Within MACE-MPA-0 (machine-learned potential), SnSi3CGe3 in No. 160 (remark: without LO-TO splitting) is found to have a highest-frequency Γ mode without LO–TO splitting of 561 cm-1.

Within TASK, AuAlS2 in C2 is found to have a hole effective mass m_h* harmonically averaged over directions of 0.430 mₑ.

Within PBEsol, MoPdGe in P-62m is found to have a lowest Γ-point phonon frequency excluding acoustic modes (imaginary reported as negative) of 64.39 cm-1.

Mg3SSeTe in Cm was studied in r2SCAN+D4, where its V/N equals 26.9 Å³/atom.

Cu3Au-type Ni3In (-1.2% uniaxial strain parallel to [001]) was studied in r2SCAN, where its D_calc equals 9.571 g/cm3, its nearest-neighbor distance averaged over all atoms equals 2.606 angstrom, its shortest In–neighbor distance in the first coordination shell equals 2.606 angstrom, its maximum distance from In to its first-shell neighbors equals 2.628 angstrom and its average lateral strain equals 0.473 %.

Within SG4, TiNb3 in No. 123 is found to have a V/N of 17.2 Å³/atom.

Within TM, LaIrAs2 in R-3m is found to have a near-Fermi-level density of states (DOS, window half-width ≈ 0.2 eV) of 0.072 states/eV per atom.

Within LDA, YPd2B2C in I4/mmm (remark: doubtful: it includes the strain energy of another functional's geometry) is found to have a formation energy of -0.55 eV/atom.

Zr2NS in P63/mmc (on the lattice of Zr2CS) was studied in PBEsol, where its resistivity ρ at 300 K equals 23.2 micro-ohm cm.

Er2BiTe in No. 166 was studied in HSE06, where its V/N equals 29.6 Å³/atom.

Ti2Ni3 in No. 12 was studied in PBEsol, where its near-Fermi-level density of states (DOS, window half-width ≈ 0.2 eV) equals 0.947 states/eV per atom, its G_H equals 56.17 GPa, its E_VRH equals 152.8 GPa, its directionally averaged bare plasma frequency equals 2.864 eV, its product of resistivity and electron mean free path, averaged over directions equals 14.22 10⁻¹⁶ Ω m² and its VRH Poisson's ratio equals 0.360.

Ti3Ir2NiGa3 in No. 189 was studied in PBEsol, where its V/N equals 14.3 Å³/atom.